Task: estimate the r²SCAN+SOC result for Sc3 Si2 Zn4 (space group #189).
Answer: density of electronic states g(E) within roughly 0.2 eV on either side of the Fermi level 0.343 states/eV per atom